First-principles data

When C$_{12}$H$_{15}$Cl$_{2}$CoN$_{4}$O (P$\bar{1}$, triclinic) is calculated with r2SCAN+rVV10, the a-axis hole mass m$_{h}$,a is 17 mₑ.

We ran DFT (r2SCAN) on LiFeAlH6 (P63) and found that its m$_{n}$* parallel to the (001) plane is 0.92 mₑ and its effective electron mass in the c direction is 1.0 mₑ.

When Rh2FeSi (P4/mmm) is calculated with DFT (r2SCAN), the wavelength at the reflectance minimum is 440 nm and the R at the reflectance dip is 47 %.

When YZrFe$_{6}$B$_{4}$ (Pmmm, orthorhombic) is calculated with DFT (r2SCAN), the shear modulus of elasticity is 103 GPa, the elastic modulus (E) is 261 GPa, the Poisson's ratio is 0.27, the volumetric mass density is 6.98 g/cm^3, the bulk modulus (K) is 189 GPa and the universal elastic anisotropy (A$_{U}$) is 0.35.

When Zr$_{2}$Ni$_{3}$Ga (P6$_{3}$/mmc, hexagonal) is calculated with DFT (r2SCAN), the volume is 14.4 Å3/atom.

We ran r2SCAN+rVV10 on HfTi$_{2}$Se$_{6}$ (P$\bar{3}$1m, trigonal) and found that its ΔH$_{f}$ is -1.37 eV per atom.

When GaZrF$_{5}$ (P2$_{1}$/c, monoclinic) is calculated with DFT (r2SCAN), the shear modulus of elasticity is 23.7 GPa, the elastic modulus (E) is 60.2 GPa, the Poisson's ratio is 0.27, the volumetric mass density is 4.25 g/cm^3, the bulk modulus (K) is 31.7 GPa and the universal elastic anisotropy (A$_{U}$) is 4.8.

We ran r2SCAN+U on CuRuF7 (Imma) and found that its calculated band gap E$_{g}$ is 1.80 eV.

When BaAgCu$_{2}$Cl$_{6}$ (P$\bar{1}$, triclinic) is calculated with hybrid DFT (HSE06), the highest Cu on-site moment magnitude within atom-centered spheres is 0.55 μB.

We ran DFT (r2SCAN) on La$_{2}$Ru$_{2}$Si (C2/c, monoclinic) and found that its minimum ruthenium–silicon bond distance d$_{min}$ is 2.46 angstrom and its minimum lanthanum–ruthenium bond distance d$_{min}$ is 2.67 angstrom.

We ran DFT (r2SCAN) on TaPd$_{4}$Cu (C2/m, monoclinic) and found that its DOS at E$_{F}$ is 0.41 per eV per atom.

We ran r2SCAN+rVV10 shifted to the HSE06 gap on Tl$_{4}$La$_{3}$NpS$_{8}$ (R$\bar{3}$m, rhombohedral) and found that its static index of refraction (electronic only) is 2.52, its ion-clamped dielectric constant is 6.36, its refractive index at a wavelength of 589 nm is 2.73, its double refraction at long wavelengths is 0.051, its birefringence Δn at 589 nm is 0.138 and its E$_{onset}$ (direct absorption, α = 1/μm) is 2.44 eV.

When Ag(HF$_{2}$)F$_{3}$ (P$\bar{1}$, triclinic) is calculated with r2SCAN+rVV10, the in-plane conduction-band effective mass is 0.29 mₑ, the m*$_{DOS}$ (electrons) is 6.5 mₑ, the effective density of states at the conduction band edge at room temperature is 4.1e+20 cm^-3, the gap to the next-higher conduction band in the same spin channel is 0.94 eV, the effective mass of a hole (m*$_{h}$) is 0.35 mₑ and the intralayer hole effective mass is 0.24 mₑ.

We ran DFT (r2SCAN) on Sc$_{3}$NiIr$_{2}$Sn$_{3}$ (P$\bar{6}$2m, hexagonal) and found that its ħω_p is 2.55 eV, its Fermi velocity v$_{F}$ (rms) is 4.92 ×10⁵ m/s, its ρ$_{0}$ × λ is 39.7 ×10⁻¹⁶ Ω m², its minimum unscreened plasma frequency is 1.83 eV, its ω$_{p}$,max is 3.59 eV and its ρ × λ (best axis) is 24.7 ×10⁻¹⁶ Ω m².

When CsEuSiS$_{4}$ (P2$_{1}$2$_{1}$2$_{1}$, orthorhombic) is calculated with r2SCAN+rVV10, the m*$_{DOS}$ (electrons) is 8.9 mₑ, the effective density of states at the conduction band edge at room temperature is 6.6e+20 cm^-3, the gap to the next-higher conduction band in the same spin channel is 0.00 eV, the exchange splitting between the conduction band minima of the two spin channels is 3.66 eV, the effective mass of a hole (m*$_{h}$) is 1.6 mₑ and the hole DOS mass m$_{dh}$ is 2.9 mₑ.

We ran DFT (r2SCAN) on Ta5Ga3B (P63/mcm) and found that its volume is 15.3 Å3/atom.

We ran DFT (r2SCAN) on YPd$_{4}$ (I4/m, tetragonal) and found that its elastic constant C$_{11}$ is 198 GPa, its elastic constant C$_{12}$ is 105 GPa, its elastic constant C$_{13}$ is 119 GPa, its elastic constant C$_{33}$ is 174 GPa, its elastic constant C$_{44}$ is 53.8 GPa and its elastic constant C$_{66}$ is 39.0 GPa.

We ran GW (G₀W₀@r2SCAN) on ZrSeS$_{2}$ (P2$_{1}$/m, monoclinic) and found that its calculated band gap E$_{g}$ is 1.59 eV.

We ran DFT (r2SCAN) on Y3Fe3Bi (P63/m) and found that its absolute value of the nuclear quadrupole coupling constant of bismuth is 335 MHz and its highest-frequency Bi NQR line is 55.8 MHz.

We ran r2SCAN+rVV10 on Hg$_{4}$PaI$_{5}$ (I4/m, tetragonal) and found that its E_above_hull is 131 meV/atom, its energy of cohesion is 2.20 eV per atom, its volumetric mass density is 6.92 g/cm^3 and its E$_{form}$ (SOC) is -0.465 eV per atom.

We ran hybrid DFT (HSE06) on CoPS (Pbca, orthorhombic) and found that its calculated direct gap E$_{g}$^dir is 2.15 eV and its calculated electronic band gap E$_{g}$ with SOC included is 1.89 eV. Measurements on CoPS (pyrite-type derivative, tetragonal) find a band gap of 0.4 eV (298 K).

When RhIrZn$_{2}$ (Cm, monoclinic) is calculated with DFT (r2SCAN), the shear modulus of elasticity is 77.6 GPa, the elastic modulus (E) is 206 GPa, the Poisson's ratio is 0.33, the volumetric mass density is 12.9 g/cm^3, the bulk modulus (K) is 200 GPa and the universal elastic anisotropy (A$_{U}$) is 0.25.

We ran r2SCAN+rVV10 on SiSe$_{2}$ (P2$_{1}$/c, monoclinic) and found that its hole DOS mass m$_{dh}$ is 3.8 mₑ, its VB effective density of states at room temperature is 1.9e+20 cm^-3 and its E(VB) − E(VB−1) is 0.00 eV.

When Hf4ZnP (I422) is calculated with DFT (r2SCAN), the electric field gradient V$_{zz}$ at Hf is -14.8 ×10²¹ V/m², the η of the EFG at Hf is 0.20, the absolute value of the nuclear quadrupole coupling constant of hafnium is 1203 MHz, the highest-frequency Hf NQR line is 257 MHz, the electric field gradient V$_{zz}$ at Zn is 8.04 ×10²¹ V/m² and the η of the EFG at Zn is 0.00.